Calculated properties

With r2SCAN meta-GGA, we obtain for GeInS₅Ta [P1̄, triclinic] a formation enthalpy of -0.7 eV atom⁻¹.
Calculations on GdOsRhSi₂ [I4̄m2, tetragonal] with r2SCAN meta-GGA yield a principal EFG component V_zz at the Si site of -1.82 ×10²¹ V/m² and an EFG asymmetry (Si) of 0.53.